- amorphous In-Zn oxide (In:Zn = 2:1), O atom (bonded to 2 In and 1 Zn; to 2 In and 2 Zn without the defect; 3.45 Å from the defect) at an O vacancy (charge +2; the missing O was bonded to 3 In; nearest metals In at 2.1 Å, In at 2.5 Å, In at 2.8 Å, Zn at 3.0 Å and Zn at 3.3 Å): r2SCAN (remark: such values missed their lab check; a learned potential made the glass; includes a lasting rearrangement of the glass) C_Q(¹⁷O) 4.86 MHz, asymmetry parameter η of the electric field gradient tensor 0.30
- amorphous oxide of In and Zn in the atomic ratio 1:2, O atom (bonded to 4 Zn; 3.32 Å from the defect) at an O vacancy holding one H (charge -1; as H on metal; the missing O was bonded to 3 Zn; nearest metals Zn at 1.7 Å, Zn at 1.7 Å, Zn at 2.8 Å, Zn at 3.1 Å and In at 3.1 Å): LAK on r2SCAN geometries (remark: such values missed their lab check; a learned potential made the glass; it may ionize in a larger cell; metals trap two of the electrons, and in HSE06 such forms are almost never as stable as charge +1; includes a lasting rearrangement of the glass) C_Q(¹⁷O) 1.95 MHz